Q: What does r2SCAN+rVV10 give for BiSb (R3m)?
A: The theoretical band gap is 0.00 eV.

Q: What does DFT (r2SCAN) give for the (1 5 1) surface plane of Hf3Nb2B6 (Cmmm, #65)?
A: The γ_surf is 3.08 J m⁻².

Task: estimate the DFT (r2SCAN) result for LaZr3N5 (Cm, #8).
Answer: cell volume per atom 14.7 Å^3/atom

Q: What does DFT (r2SCAN) give for TbAsS (Cmce, #64)?
A: The enthalpy of formation is -1.82 eV/atom.

Task: estimate the DFT (r2SCAN) result for the (0 0 1) surface plane of LiScC (P4/nmm, #129) (alternate slab termination).
Answer: γ_surf 1.48 J m⁻²

Q: What does G0W0 from r2SCAN give for Li2WO4 (Fd-3m)?
A: The lowest direct Eg^QP (G0W0 from r2SCAN) is 7.62 eV and the direct QP gap minus fundamental QP gap (G_0W_0 from r2SCAN) is 0.00 eV.

Q: What does hybrid DFT (HSE06) give for Th3O2N2Se (R-3m, #166)?
A: The theoretical band gap is 3.07 eV.

Task: estimate the DFT (r2SCAN) result for the point defect H_i in bridgmanite (magnesium metasilicate).
Answer: relaxation volume of one H interstitial 32.6 Å3 and change in total magnetization of the cell upon insertion of one H atom 1 Bohr magnetons

Q: What does r2SCAN give for CuGaO2 with 5% CuAlO2, doped with 10^19.6 cm⁻³ Mg, grown at 650 °C with anion share 0.5 and copper share 1 and 10^0 bar of hydrogen, annealed at 500 °C (remark: hydrogen from H2 or its compound with the anion, whichever gives it the lower chemical potential; an upper limit)?
A: The compensating charge density (log10 of the value in cm⁻³) is 12.

Q: What does PBE-D4 give for Cu at the B site of silica chabazite containing 3 Ge?
A: The N2 binding energy is 74.6 kJ/mol, the CO2 binding energy is 42.2 kJ/mol, the theoretical density is 1.94 g/cm3 and the largest free sphere diameter is 3.1 Å.

Q: What does DFT (r2SCAN) give for CsNaTiO3 (Cmcm)?
A: The magnetization M is 0.00 μB per atom.

Q: What does r2SCAN+rVV10 give for copper(I) perrhenate (I-4, #82)?
A: The theoretical density is 5.75 g/cm3 and the crystal binding energy relative to isolated atoms is 5.30 eV/atom.
In experiments on CuReO4 (phase not stated), the density is 5.7 g/cm³.